Calculated properties

Task: estimate the r²SCAN result for the (110) PtCa₂N₂ surface (space group I4/mmm).
Answer: surface energy 0.70 J/m²

Task: estimate the HSE result for InSrBaSbO₆ (space group F4̄3m).
Answer: calculated band gap 2.87 eV

Q: What does r²SCAN give for AlFe₂Ho (space group R3̄m)?
A: The formation energy is -0.22 eV per atom.

Q: What does HSE give for Li₂GeSe₃ (space group Cmc2₁)?
A: The calculated band gap is 2.58 eV.